With r2SCAN ΔSCF on r2SCAN+rVV10 geometries, we obtain for a C atom (in C6H18N3Ti; bonded to 3 H and N; C-N 1.44 Å) of the adsorbed product of the step Ti(NMe2)4 → Ti(NMe2)3* + NMe2* on clean Ru(0001) surface (surface coverage 0.99 nm⁻²) (remark: not checked against measurements; the product may have lower forms) an initial-state part of the C 1s shift (relative to C bonded to 3 H and N in gaseous Ti(NMe2)4, after adding the adsorbate-free surface's work function) of 1.50 eV.
Calculations on one CO2 molecule in amorphous SiO2 network with transition-state theory on r2SCAN on r2SCAN+rVV10 geometries (remark: not checked against measurements; a learned potential made the glass; uncertain by an order of magnitude or more; a real film may be far more permeable) yield a log10 of the permeability in mol/(m s Pa) (dilute gas, 200 °C, median over 5 cells) of -26.5, a log10 of the permeability in mol/(m s Pa) (dilute gas, 400 °C, median over 5 cells) of -23.3 and a log10 of the permeability in mol/(m s Pa) (dilute gas, 900 °C, median over 5 cells) of -19.9.
Calculations on the deprotonation of [SnCl3(OH)(H2O)2] to [SnCl3(OH)2(H2O)]⁻ and H⁺ in aqueous solution with ωB97M-V/SMD//B3LYP-D4 with 12 explicit outer waters (remark: this method missed its lab check; the method's mean absolute error on like measurements is 1.6 log units) yield a pKa at 25 °C of 5.0 and a standard Gibbs energy of reaction at 25 °C of 28.8 kJ/mol.
With HSE06 on r2SCAN+rVV10 geometries, we obtain for sphalerite-structure AlN:(Ca,Zr) with 16.7 at.% Ca and 16.7 at.% Zr relative to all cations (zero pressure, one Al32Ca8Zr8N48 SQS) (remark: not checked against measurements) an energy relative to the wurtzite phase of 78.2 meV per formula unit.
Calculations on the etch step (*Si)2SiF2 + HF(g) → (*Si)SiF3 + *SiH (HF breaking the Si-Si back bond; once the site has reacted with 1 HF) on Si0.5Ge0.5(100)(2×1) with two H per dimer (one on each atom) (scission of the 2.35 Å bond at the Si center initially coordinated by F (1.60 Å), F (1.61 Å), Si (2.34 Å) and Si (2.35 Å), 1.22 nm² cell) with HSE06-D3(BJ)//r2SCAN+rVV10 (remark: its k-points omit Γ, so the gap may be too wide; one random arrangement of the alloy) yield a computed gap of the thin slab with its surface states (before the step) of 2.11 eV, a highest occupied level of the slab (before the step, relative to vacuum) of -5.45 eV, a lowest unoccupied level of the slab (before the step, relative to vacuum) of -3.34 eV, a computed gap of the thin slab with its surface states (at the transition state) of 1.99 eV and a computed gap of the thin slab with its surface states (with the products adsorbed) of 2.21 eV.
With HSE06, we obtain for the fluorine-vacancy pair (F_{C}–V_{C}) in 4H-silicon carbide (4H polytype, charge 0, spin 1/2, on the quasi-cubic site of C and the quasi-cubic site of C, about C1 symmetry, nucleus: Si with 4 C at 1.88 to 1.92 Å, 3.11 Å from the atom with the most spin) (remark: the isotropic part lacks core polarization) a principal ²⁹Si hyperfine value (smallest in size) of -57.6 MHz, a principal ²⁹Si hyperfine value (middle in size) of -57.9 MHz and a principal ²⁹Si hyperfine value (largest in size) of -62.5 MHz.
With r2SCAN, we obtain for an O atom (bonded to 3 In and 1 Ga; 3.72 Å from the defect) at an O vacancy (charge 0; the missing O was bonded to 3 In and 1 Zn; nearest metals In at 1.7 Å, In at 2.1 Å, Zn at 2.3 Å, In at 2.4 Å and Zn at 3.3 Å) in amorphous 4:1:1 indium-gallium-zinc oxide (remark: not checked against measurements; a learned potential made the glass; it may ionize in a larger cell; with the core hole its sign may differ) an initial-state O 1s binding-energy shift (relative to its element's mean in the defect-free film) of 0.53 eV and an initial-state O 1s binding-energy shift (relative to the same atom without the defect) of -0.06 eV.
With PBEsol, we obtain for polar orthorhombic HfO2 with Zr substituting for 50% of the cations (stress-free, one SQS (Hf16Zr16O64), homogeneous switching, polar layers become spacers and spacers become polar) (remark: not checked against measurements; another path to the same state is lower) a switching barrier of 97.7 meV per formula unit.
With r2SCAN, we obtain for an O atom (bonded to 2 In and 2 Zn; 3.85 Å from the defect) at an O vacancy holding one H (charge -1; as H on metal; the missing O was bonded to 1 Ga and 2 Zn; nearest metals Zn at 1.6 Å, Ga at 1.7 Å, Zn at 2.1 Å, Zn at 2.8 Å and Zn at 3.7 Å) in low-density amorphous InGaZnO4 (5.24 g/cm³) (remark: not checked against measurements; a learned potential made the glass; it may ionize in a larger cell; metals trap two of the electrons, and in HSE06 such forms are almost never as stable as charge +1; without the cell's charged background, about 0.2 eV higher per unit of positive charge; with the core hole its sign may differ) an initial-state O 1s binding-energy shift (relative to its element's mean in the defect-free film) of -0.59 eV and an initial-state O 1s binding-energy shift (relative to the same atom without the defect) of -0.14 eV.
Calculations on a tin dopant on a phosphorus site in zinc-blende aluminum phosphide [F-43m] (net charge -1 per defect, number density 1 x 10^20/cm^3, scattering by free charge carriers excluded) with PBEsol (partly with r2SCAN force constants) + T-matrix and Boltzmann transport (remark: the same calculation in r2SCAN missed its lab check on dopants that give free carriers; the defect's scattering is probably a little low) yield a lattice thermal conductivity at 300 K (with only the defect's force-constant change) of 59.6 W/(m K).
With PBEsol + Kubo-Greenwood, we obtain for randomly placed Ta vacancies in ditantalum nitride [P-3m1] (18% of Ta sites, equivalent to 12.1 per 100 total lattice sites, no thermal vibrations, isotropic average) (remark: not checked against measurements) a residual resistivity of 221 μΩ cm and a residual resistivity per defect concentration of 18 μΩ cm per % of sites.
Calculations on a molybdenum dopant on a cobalt site in fluorite-type cobalt disilicide [Fm-3m] with r2SCAN (remark: not checked against measurements) yield a relaxation volume of 10.0 Å³, a slope of the formation energy with tensile biaxial strain in the (001) plane (minimum over orientations) of -298 meV/%, a slope of the formation energy with tensile biaxial strain in the (001) plane (maximum over orientations) of 2 meV/%, a slope of the formation energy with tensile strain under uniaxial stress along [100] (minimum over orientations) of -93 meV/% and a slope of the formation energy with tensile strain under uniaxial stress along [100] (maximum over orientations) of 94 meV/%.
With PBEsol on HSE06 geometries, we obtain for the palladium-hydrogen pair (Pd_{Si}–H_{i}) in silicon (charge 0, spin 1/2, about C1 symmetry, nucleus: Si with 3 Si at 2.33 to 2.37 Å, 1 Pd at 2.41 Å and 1 H at 2.57 Å, with the most spin) a net spin on the atom (in its Voronoi cell) of 0.180 electrons.
With ωB97M-V//ωB97X-D3(BJ), we obtain for the gas-phase reaction WCl5 + Si(OH)(CH3)(OSiH3)2 → W(OSi(CH3)(OSiH3)2)Cl4 + HCl (second reactant: a molecular model of a silanol beside a methyl; surface modeled: a low-k organosilicate) (remark: not checked against measurements; strong spin-orbit coupling is left out) a reaction enthalpy at 298 K of -66.1 kJ/mol, a Gibbs energy of reaction at 100 °C and 1 bar of -45.2 kJ/mol, a Gibbs energy of reaction at 200 °C and 1 bar of -39.6 kJ/mol, a Gibbs energy of reaction at 300 °C and 1 bar of -34.1 kJ/mol and a Gibbs energy of reaction at 400 °C and 1 bar of -28.6 kJ/mol.
With RPBE//rev-vdW-DF2, we obtain for the reaction Ir(EtCp)(cod)* → Ir(cyclo[C(CHCH3)CHCHCHCH])(cod)* + H* on Ir(111) precovered with 0.6 (EtCp) per nm² (1.61 nm² cell, cod: 1,5-cyclooctadiene) (remark: it binds differently on the clean surface) an energy of the transition state less that on the clean surface, both relative to the gas of 0.31 eV.
Calculations on an O atom (bonded to 4 In; 2.63 Å from the defect) at an O vacancy (charge +2; the missing O was bonded to 4 In; nearest metals In at 2.0 Å, In at 2.4 Å, In at 2.5 Å, In at 2.7 Å and In at 3.2 Å) in amorphous form of In2O3 with r2SCAN (remark: such values missed their lab check; a learned potential made the glass; includes a lasting rearrangement of the glass) yield a quadrupole coupling C_Q of ¹⁷O of 2.01 MHz and a field-gradient asymmetry η of 0.81.
Calculations on the reaction cyclo[CH2CH2CH2CH2CHCH]* → cyclo[CH2CH2CH2CHCHCH]* + H* on Si-terminated Mo3Si(110) with rev-vdW-DF2 (remark: not checked against measurements) yield a reaction energy (each species adsorbed separately) of -0.10 eV.
Calculations on a surface N atom (bonded to 5 Ti, and to C of the adsorbate; 0.4 Å above the adsorbate-free surface's top heavy atom) beside intact adsorbed tBuCOOH on clean TiN(100) surface (surface coverage 0.86 nm⁻²) with r2SCAN on r2SCAN+rVV10 geometries (remark: at best metastable, as a reacted form is lower) yield a Bader charge of N (ground state) of -1.56 e and a Bader charge of N (with the core hole, counting its charge) of -1.34 e.
Calculations on antipolar orthorhombic (Pbca) Hf0.5Zr0.5O2 doped with 3.12 cat.% Ca, charge-compensated by oxygen vacancies on 1.56% of the O sites (lattice-matched to the polar phase's (111) plane under -1% biaxial strain, own minimum-energy orientation, cation disorder from a single Zr16Hf15CaO63 SQS) with HSE06 on r2SCAN+rVV10 geometries (remark: not checked against measurements) yield a computed band gap (counting any defect levels) of 5.44 eV.
With ωB97M-V//ωB97X-D3(BJ), we obtain for the gas-phase reaction GeH(SiH3)⁻ → Ge(SiH3) + H⁻ (remark: not checked against measurements) a dissociation energy at 0 K of 3.64 eV.
Calculations on gaseous IrO3 (name: iridium trioxide) with binary-encounter-Bethe (BEB) theory on Hartree-Fock orbitals with an ωB97M-V threshold (remark: not checked against measurements; its ionization threshold is unsure; Hartree-Fock's electronic state may differ from DFT's) yield a total electron-impact ionization cross section at 100 eV of 7.80 Å², a total electron-impact ionization cross section at 200 eV of 6.88 Å², a total electron-impact ionization cross section at 500 eV of 4.40 Å² and a total electron-impact ionization cross section at 1000 eV of 2.77 Å².
With B2GP-PLYP-D3(BJ)//ωB97X-D3(BJ), we obtain for gaseous MoMe5 (name: pentamethylmolybdenum) (remark: not checked against measurements; spin-contaminated) a vertical electron affinity of 0.12 eV.
With ωB97M-V//r2SCAN+rVV10, we obtain for the reaction Zr* + 4 F* + 2 Zn(C2H5)2(g) → Zr vacancy + ZrF2(C2H5)2(g) + 2 ZnF(C2H5)(g) at a top Zr atom (originally bonded to 6 F) on β-ZrF4 (100) surface (1.54 nm^2 surface supercell) (remark: r2SCAN+rVV10 missed its lab check on which materials etch) an overall reaction energy per atom removed of 5.89 eV.
Calculations on the asymmetric 60° grain boundary (0 -1 3)/(3 -2 3) in D023 Al3Zr with r2SCAN + Landauer transport (remark: this method missed its lab check on pure metals' clean boundaries; a form of nearly equal energy has another resistance) yield a specific resistance of 2.32 fΩ m², a mean electron reflection probability (incident from the (0 -1 3) grain) of 47.4 %, a mean electron reflection probability (incident from the (3 -2 3) grain) of 50.9 % and a Landauer conductance per area of 0.2117 ×10¹⁵ S/m².